Compound	Symmetry	System	Theory	Remark	Result
an adlayer of HCOO on Ir(100)	-	1.19 nm² cell	rev-vdW-DF2	a forced packing, past saturation	average formation energy ΔE_form per adsorbed species at 10.9 adsorbates/nm², with gaseous H2O, CH4 and H2 as references 2.16 eV
second TS in the In-As bond-breaking reaction of the InAs model cluster In(OH)2(H2O)-AsH2 with OH⁻(aq)	-	no further explicit waters, etchant at 1 mol/L, hydrolysis; at this point: H transfer	B3LYP-D4/C-PCM	-	In–As(leaving group) distance 4.227 Å; abs(ν_imag) 1172 cm-1
InAlP2	P-4m2	Cd on Al's site	DD-RSH-CAM	this charge state isn't settled	d_NN(Cd–P) at q = 0 2.53 Å; off-center displacement of Cd (charge state 0) 0.03 Å; d_NN(Cd–P) at q = -1 2.55 Å; off-center displacement of Cd (charge state -1) 0.01 Å
reaction Al(C2H5)2(Cp)* → Al(C2H5)2* + (Cp)* on Al-terminated NiAl(100)	-	-	rev-vdW-DF2	this method puts whole depositions too far uphill; an adsorbate's ring lies on the surface, and has nearly left its metal	energy of reaction with all species adsorbed separately -0.58 eV